| Formula | Space group | Functional | Average DOS within approximately ±0.4 eV of the Fermi level [states/eV per atom] |
|---|---|---|---|
| WVS2Se2 | P1, No. 1 | r2SCAN | 0.501 |